Ca3LaSb3 (P213) was studied in r2SCAN+rVV10, where its electron DOS mass mde equals 7.9 m0, its conduction-band effective DOS at 300 K equals 5.6e+20 cm⁻³, its CB1–CB2 separation equals 0.00 eV, its hole effective mass equals 0.36 m0, its hole density-of-states effective mass equals 0.69 m0 and its effective density of states for holes at T = 300 K equals 1.4e+19 cm⁻³. Ag5 Au1 (No. 65) was studied in DFT (r2SCAN), where its plasma energy equals 8.29 eV, its square root of the mean-square Fermi velocity equals 13.6 ×10⁵ m/s, its resistivity–mean free path product (ρλ) equals 10.2 ×10⁻¹⁶ Ω m², its minimum unscreened plasma frequency equals 7.99 eV, its maximum plasma energy ħω_p equals 8.58 eV and its best-axis ρλ equals 9.79 ×10⁻¹⁶ Ω m². Within DFT (r2SCAN), As2 Pt1 Ti2 (No. 194) is found to have a reflectivity at 450 nm of 38 %, a reflectivity at 550 nm of 49 %, a reflectivity at 633 nm of 51 % and a reflectivity at 650 nm of 51 %. Ag3 F1 (No. 11) was studied in DFT (r2SCAN), where its optical dielectric constant (real part, 633 nm) equals -3.9 and its imaginary part of the dielectric function at 633 nm equals 7.1.